| crystal | symmetry | case | theory | result |
|---|---|---|---|---|
| Rb3AuSn2O3 | P-3m1, #164 | start: HSE06 | GW (G0W0 from HSE06) | calculated bandgap energy 2.65 eV |
| La2NiScO6 | C2/m, #12 | - | r2SCAN+U | cell volume per atom 12.3 Å³/atom |
| CoBrCl | I2_12_12_1, #24 | - | a study of an altermagnet's splitting in HSE06 (with r2SCAN+U+rVV10's k-mesh correction) | average altermagnetic spin splitting (HSE06) 0.072 eV |
| A15 V3Co | - | - | DFT (PBEsol) | cell volume per atom 12.1 Å³/atom |
| ScZrRuAl | F-43m | - | DFT (PBE) | net spin moment 0.00 μB per atom |
| CeZnSi | P63/mmc | - | DFT (PBE) | E_f -0.56 eV/atom |
| VW2S4Cl2 | P-3m1, #164 | - | r2SCAN+rVV10 | density 6.10 g cm⁻³; energy above the convex hull of competing phases 42 meV/atom; cohesive energy E_c 5.23 eV/atom |
| La2I2Br | C2/m | - | r2SCAN+D4 | cell volume per atom 38.4 Å³/atom |
| nitryl chloride | P2_12_12_1, #19 | element: Cl | r2SCAN+D4 | principal component of the electric field gradient at the chlorine nucleus 42.50 10²¹ V/m²; EFG asymmetry parameter η at Cl 0.15; magnitude of the quadrupole coupling constant (QCC) of ³⁵Cl 83.95 MHz; chlorine-35 nuclear quadrupole resonance (NQR) frequency 42.14 MHz |
| monoclinic FeNbO4 | P2/c | - | DFT (r2SCAN) | E_f -2.34 eV/atom |
| Cs3Mo2F9 | R3m | - | DFT (r2SCAN) | density 4.66 g cm⁻³; cohesive energy E_c 4.38 eV/atom |
| LiOH·2H2O | Fdd2 | - | r2SCAN+rVV10 | E_f -1.25 eV/atom |